Simulation summary

With r2SCAN molecular dynamics, we obtain for the recoil ejection of Cl from the surface of initially bare monoclinic HfO2(-111), then modified (O replaced by 2 Cl: 0.8 per nm²) (kick along the outward normal to the Cl atom, which has 2 Cl-Hf bonds to the surface and lies 0.20 Å below the highest atom, 1.31 nm² cell at 0 K, one trajectory after a recoil of 6.731 eV) (remark: the fragment may still share charge with the slab where its flight was stopped) a local magnetic moment in the atomic spheres of the Cl at 8.86 fs of 0.00 Bohr magnetons, a local magnetic moment in the atomic spheres of the Cl at 18.65 fs of 0.00 Bohr magnetons, a local magnetic moment in the atomic spheres of the Cl at 27.64 fs of 0.00 Bohr magnetons, a local magnetic moment in the atomic spheres of the Cl at 39.58 fs of 0.00 Bohr magnetons, a local magnetic moment in the atomic spheres of the Cl at 52.81 fs of 0.00 Bohr magnetons and a local magnetic moment in the atomic spheres of the Cl at 64.81 fs of 0.00 Bohr magnetons.
With ωB97M-V/SMD//B3LYP-D4 with no outer waters and a literature proton hydration energy, we obtain for the acid dissociation [AlF3(H2O)3] ⇌ [AlF3(OH)]⁻ + H⁺ + 2 H2O in water (remark: this method missed its lab check; the method's mean absolute error on like measurements is 4.1 log units) an acidity constant pK_a at 25 °C of -0.7 and a standard Gibbs energy of reaction (ΔrG°) at 25 °C of -3.9 kJ/mol.
Calculations on the C atom occupying an interfacial Si site in the CoSi2(111)/3C-SiC(111) coincidence structure (both slabs Si-terminated) (1.10 nm² of interface per solute atom, surface cell ratio 9:13, relative rotation 13.9°, residual SiC strain 1.5% / 1.5%) with PBEsol (remark: not checked against measurements; an idealized interface, with no sites tried inside the SiC) yield an energy change on moving the solute from a substitutional site in bulk CoSi2 to the most stable segregation site of -1.49 eV.
With PBE0-D3(BJ), we obtain for the gas-phase reaction PMe2(SiH3) → PMe2 + SiH3 a DH_298 (bond dissociation enthalpy) of 277.7 kJ/mol and a reaction entropy at 298 K and 1 bar of 161 J/(mol K).